First-principles data

Task: estimate the DD-RSH-CAM result for La substituting for Al (LaAl) in CuAu-I GaAlAs2 (ordered alloy) (remark: this charge state isn't settled).
Answer: distance from the La atom to its nearest neighbour, As (charge +2) 2.81 Å, displacement of the La atom from the lattice site (charge +2) 0.95 Å, distance from the La atom to its nearest neighbour, As (charge 0) 2.78 Å and displacement of the La atom from the lattice site (charge 0) 0.97 Å